[PBE+U] Zn5Ni3O8 (space group P3m1): atomic volume = 12.3 A^3/atom
[PBE] ordered Sn0.25Si0.75O2 (space group P-4m2), pressurized to 6 GPa: unit-cell edge length a = 5.347 Å, unit-cell parameter c = 7.943 Å, D_calc = 2.420 g/cc, mean nearest-neighbour distance = 1.618 Å, average nearest-neighbor distance at the 4-coordinate Sn site = 1.883 Å